crystal	symmetry	theory	formation energy per atom [eV per atom]
AlGa4P4Sb	R3m	PET-MAD-S 1.6 (machine-learned potential)	-0.45
Hf4InB2P	P-6m2	MACE-MPA-0 (machine-learned potential)	-0.70